Calculated properties

Formula  Case  Functional  Remark  LDOS at EF (cation plane 13) [per eV per cation]  LDOS at EF (cation plane 14) [per eV per cation]  LDOS at EF (cation plane 15) [per eV per cation]  LDOS at EF (cation plane 16) [per eV per cation]  LDOS at EF (cation plane 17) [per eV per cation]
ferroelectric t-PbTiO3(001) (P4mm) between (001)-oriented iron plates with no voltage across them  17 cation layers ending in PbO, bcc Fe electrodes coherently strained to the film, ideal abrupt interfaces, single-domain, layers numbered in the direction of P  r2SCAN+rVV10  not checked against measurements  0.00091  0.011  0.019  0.33  0.26